Computed values

With DFT (r2SCAN), we obtain for CuHgSeCl (space group Pbam) a net magnetic moment μ of 0.00 μB per atom.
Calculations on ZrO(SO4) (space group Cmcm) (element: O) with r2SCAN, with a core hole yield a site-averaged oxygen 1s XPS binding energy calculated with a core hole of 530.01 eV and a range of O 1s core-level binding energies across sites of 2.57 eV.
Calculations on LiHg3 (space group P63/mmc) with r2SCAN, from the optical spectrum yield a free-carrier plasma energy of 6.58 eV.
Calculations on Na2B2Se7 (space group C2/c) with r2SCAN+rVV10 yield a calculated smallest valence-to-conduction band separation at the same k-point of 1.88 eV.